Calculated properties

Q: What does HSE06 ΔSCF on r2SCAN+rVV10 geometries give for a surface Hf atom (bonded to 7 O, and to N of the adsorbate; 1.9 Å below the adsorbate-free surface's top heavy atom) beside reacted W(NtBu)2(NMe2)2 (turned into C12H31N4OW (with OH from the slab, on Hf and O)) on hydroxyl-covered monoclinic HfO2(-111) with OH densities of 2.3 nm⁻² (terminal) and 2.3 nm⁻² (bridging) (adsorbate coverage of 0.57 per nm²) (remark: its lab check passed, but had no case like this; its calibration, in a metal, may not carry over; other products may be lower; less sure for a transition metal in a compound)?
A: The Hf 4f7/2 binding energy (referenced to the vacuum level of the adsorbate-free surface, calibrated to one measured line) is 21.48 eV.

Task: estimate the HSEsol result for the complex formed by Al substituting for Si and Al substituting for Si in zinc-blende SiC (energetically preferred configuration in each charge state) (remark: not checked against measurements).
Answer: E(0/−) - E_VBM 0.16 eV, pressure coefficient of ε(0/-1) − EV 1 meV/GPa and ∂(E_CBM − ε(0/-1))/∂P -4 meV/GPa

Q: What does DD-RSH-CAM give for Gd on Ge's site in Ge4SeS3 [P-1] (an ordered alloy, on the 2i site with 3 S neighbours at a mean 2.44 Å)?
A: The dNN(Gd–S) at q = +1 is 2.76 Å and the off-center displacement of Gd (charge state +1) is 0.49 Å.

Q: What does BEEF-vdW on rev-vdW-DF2 geometries give for an ordered monolayer of the carboxylic acid C7H6O2 (R-COOH → RCOO* + ½ H2, R = phenyl) on clean (110) facet of RuAl (3.19 × 10¹⁴ molecules/cm², 2 per cell) (remark: not checked against measurements; r2SCAN+rVV10's magnetism here may be an artefact)?
A: The WF of the uncoated surface is 4.91 eV.

Q: What does a mean-field microkinetic model on optB88-vdW//rev-vdW-DF2 (worse than guessing on published processes) give for thermal ALD of Ir on Ir(100) from Ir(MeCp)(cod), then N2H4 (doses: 10 Pa for 2 s then 100 Pa for 10 s, with 5 s purges, cod: 1,5-cyclooctadiene) (remark: this model missed its lab check; the model has no sink for the precursor's carbon, so any that stays limits growth; no growth of Ir, with solid C favoured; that may be false, as this functional puts deposition too far uphill)?
A: The net areal density of Ir atoms added per cycle at 100 °C is 0.00 atoms/nm² and the net areal density of Ir atoms added per cycle at 200 °C is 0.00 atoms/nm².

Task: estimate the rev-vdW-DF2 result for a 4-atom Fe cluster on β-Si3N4(10-10) with 4.5 NH2 and 4.5 NH per nm² (unreacted with the surface) (remark: the same calculation in r2SCAN+rVV10 missed its lab check; an atom lies within the surface; rests on an intact structure that is metastable against reacting with the surface; the flat form may be barely stable, or a saddle; the flat form isn't level).
Answer: ΔE(upright or heaped − flat-lying) -0.82 eV

Task: estimate the r2SCAN meta-GGA result for an O atom (bonded to 2 Ga and 1 Zn; 3.54 Å from the defect) at interstitial H (charge -1; as a hydroxyl; nearest metals Ga at 2.4 Å, Zn at 2.5 Å, Ga at 2.8 Å, In at 2.8 Å and Zn at 3.0 Å) in In-Ga-Zn oxide (amorphous, 1:4:1 metal atomic ratio) (remark: such values missed their lab check; a learned potential made the glass; metals trap two of the electrons, and in HSE06 such forms are almost never as stable as charge +1).
Answer: nuclear quadrupole coupling constant C_Q of ¹⁷O 5.84 MHz and quadrupolar asymmetry 0.59

Q: What does harmonic transition-state theory on rev-vdW-DF2 give for SiHI2(ads) → SiI2(ads) + H(ads) over Si-precovered (10.3 per nm²) Ru/Si-terminated RuSi(110) of the CsCl type (periodic surface cell of 0.97 square nanometres) (remark: this method missed its lab check on clean surfaces' barriers; the saddle has no imaginary mode on a rigid slab; the barrier may be too low, as DFT didn't follow the whole path)?
A: The log10 of the forward rate constant in s⁻¹ at 200 °C is 7.3, the log10 of the forward rate constant in s⁻¹ at 300 °C is 8.2, the log10 of the forward rate constant in s⁻¹ at 400 °C is 8.8 and the log₁₀(k_−1/s⁻¹), reverse step, per site with θ = 1 for each reacting adsorbate, T = 300 °C is 2.4.

Task: estimate the RPBE//r2SCAN+rVV10 result for the reaction Ga(CH3)3(g) → Ga(CH3)2* + CH3* (dissociative adsorption; Ga(CH3)2 goes to the N atom and CH3 to the In atom) at two top atoms that face each other across a trough (bare In and bare N) on clean InN(10-10) (1.61 nm² cell) (remark: not checked against measurements).
Answer: E_ads before reaction (negative = bound) -0.40 eV and energy of the product relative to the separated reactants -0.82 eV

Q: What does HSE06 on r2SCAN geometries give for Ge_i in amorphous Zr2Al2O7 (charge q = +4, EF − E_VBM = Eg/2, mean of the per-cell minimum-energy sites) (remark: not checked against measurements; a learned potential made the glass)?
A: The solution energy relative to a free Ge atom is -3.33 eV.

Q: What does LC-ωPBE-D3(BJ)/SMD//B3LYP-D4 give for the Si-N bond-breaking reaction in wet etching of silicon nitride (modeled as a Si(NHSiH3)2(NH2)-NHSiH3 cluster) by aqueous OH⁻ with N(CH3)4⁺ (3 additional explicit water molecules, 1 M preassociated etchant, associative pathway) (remark: this method missed its lab check; ωB97M-V's Si-N barriers are far below those from measured etch rates)?
A: The largest free energy barrier at 25 °C measured from the reactants or any preceding minimum is 47.5 kJ/mol and the log10 of the pseudo-first-order Eyring rate constant per bond in s⁻¹ at 25 °C and 1 mol/L preassociated etchant is 4.5.

Q: What does rev-vdW-DF2//r2SCAN+rVV10 give for the removal of one surface atom as Si(g) on Si(100) slab with N surface coverage of 13.5 atoms per square nanometre, built from the bare p(2×2) surface with buckled dimers (in-plane supercell area: 1.18 nm2) (remark: not checked against measurements; a rebuilt layer, which a real surface needn't reach; an upper bound)?
A: The energy of removal at the most favourable site found, using surface ligands where any are needed is 5.39 eV.

Q: What does ωB97M-V/SMD//B3LYP-D4 give for the aqueous cleavage of the Si-Si bond of SiF3-SiH2PH2 (a cluster model of phosphorus-doped silicon) by OH⁻ (3 additional explicit water molecules, 1 M etchant, associative mechanism) (remark: this method missed its lab check)?
A: The electronic energy change from the separated reactants to the first intermediate (adduct) is -146.5 kJ/mol, the electronic energy at the second saddle point (breaking Si···Si bond) with the separated reactants taken as zero is -70.2 kJ/mol, the Eel(INT2, bond cleaved, new group on the center) − Eel(separated reactants) is -79.9 kJ/mol, the electronic energy of TS3 (2 H transfers) relative to the separated reactants is -74.8 kJ/mol and the E_elec(PC) rel. to isolated reactants is -252.0 kJ/mol.

Task: estimate the optB88-vdW//rev-vdW-DF2 result for the elementary step *Si2Cl6 → *SiCl2SiCl3 + *Cl on tetragonal-phase MoSi2(110) with mixed Mo/Si termination (remark: not checked against measurements).
Answer: reaction energy E_rxn, non-interacting separate adsorbates -0.93 eV

Task: estimate the transition-state theory on RPBE//r2SCAN+rVV10 result for the reaction C2H5* + H* → C2H6(g) (recombinative desorption) at a threefold atom at the trench's edge and the dimer atom that it bears (Ga-C2H5 and As-H) on β2(2×4) reconstruction of otherwise bare GaAs(001) (2.55 nm² simulation cell) (remark: r2SCAN+rVV10 missed its lab check on barriers; a higher saddle may lie on the way; the surface rearranged as it relaxed).
Answer: log k (base 10, s⁻¹), 400 °C 1.5, log k (base 10, s⁻¹), 550 °C 3.6 and log k (base 10, s⁻¹), 700 °C 5.1

Task: estimate the r2SCAN meta-GGA result for an O atom (bonded to 1 In and 2 Zn; to 2 In and 2 Zn without the defect; 3.49 Å from the defect) at an O vacancy with one H 3.2 Å away (charge -1; as H on metal; the missing O was bonded to 1 In, 1 Ga and 1 Zn; the metals nearest to the vacant site are In at 1.7 Å, In at 2.0 Å, In at 2.3 Å, Zn at 2.3 Å and Zn at 3.7 Å) in In-Ga-Zn oxide (amorphous, 5:1:6 metal atomic ratio) (remark: such values missed their lab check; a learned potential made the glass; the structure isn't a minimum in HSE06; metals trap two of the electrons, and in HSE06 such forms are almost never as stable as charge +1).
Answer: nuclear quadrupole coupling constant C_Q of ¹⁷O 2.78 MHz and quadrupolar asymmetry 0.40